Compound & Space group & Method & Result \\
\hline
TaNb2B2 & P4/mbm & DFT-PBE & ρ$_{calc}$ 10.12 g cm⁻³; average nearest-neighbor distance 2.238 Å; lattice parameter a 6.208 Å; c 3.307 Å; mean Nb–neighbor distance (6 nearest neighbors) 2.476 Å; mean Ta–neighbor distance (6 nearest neighbors) 2.627 Å \\
TaNbV$_4$N$_6$ & Amm2 & DFT-r2SCAN & ρ$_{calc}$ 8.376 g cm⁻³; average nearest-neighbor distance 2.087 Å; lattice parameter a 5.324 Å; b-axis lattice constant 8.490 Å; c 4.927 Å; mean Nb–neighbor distance (6 nearest neighbors) 2.136 Å \\
Pb12S10TeSe & C2/m & DFT-PBE & ρ$_{calc}$ 7.450 g cm⁻³; average nearest-neighbor distance 3.006 Å; lattice parameter a 14.87 Å; b-axis lattice constant 8.584 Å; c 12.88 Å; conventional-cell β 125.2 degrees \\
Sc$_4$O$_3$SeS$_2$ & C2 & DFT-PBE & ρ$_{calc}$ 3.725 g cm⁻³; average nearest-neighbor distance 2.256 Å; lattice parameter a 10.27 Å; b-axis lattice constant 5.852 Å; c 6.536 Å; conventional-cell β 122.7 degrees \\